First-principles data

According to rev-vdW-DF2//r²SCAN+rVV10, the etch step (*Ge)3GeI + I2(g) → (*Ge)2GeI2 + *GeI (I2 breaking the Ge-Ge back bond) on mono-H-terminated Ge(111), one H per top-layer Ge (1.25 nm² slab cell) (remark: r2SCAN+rVV10 missed its lab check on barriers; a ligand bridges two atoms, which the equation doesn't show; a lower path may exist; other bonds change too) has a reverse barrier of 0.26 eV. According to HSE06-D3(BJ)//r²SCAN+rVV10, the reaction O-ZnEt* + H2O → O-Zn(OH)* + C2H6 (co-reactant's ligand exchange; following O-H* + ZnEt2 → O-ZnEt* + C2H6; the grafted Zn is bonded to one O and one OH of the surface) on hydroxylated rutile SnO2(110) with 4.7 on-top OH and 4.7 bridging OH per square nanometre (in-plane supercell area 1.29 nm²) (remark: r2SCAN+rVV10 missed its lab check on barriers; a lower path may exist; other bonds change too; sensitive to the slab's thickness) has an Ea,rev (from adsorbed products) of 1.59 eV. At the r²SCAN+rVV10 level, the reaction O-GaEt2* + O3 → O-GaEt(OOOEt)* (oxidant's insertion; following O-H* + GaEt3 → O-GaEt2* + C2H6; the grafted Ga is bonded to one O and one OH of the surface) on α-cristobalite SiO2(101) with 4.9 single Si-OH groups per nm² (in-plane supercell area 1.63 nm²) (remark: not checked against measurements; a barrierless path may exist; a higher saddle may lie on the way; one determinant describes ozone poorly; the saddle covers only a later part of the step; the saddle covers only part of the step) shows a reverse barrier of 2.13 eV.